Computed values

the zinc iron oxide ZnFe5O8 (space group F-43m, cubic) was studied in r2SCAN+U, where its net magnetic moment equals 1.14 μB per atom. As measured, Zn0.5Fe2.5O4 (alloy, spinel, Fd-3m) has a saturation moment per atom of 0.829 μB.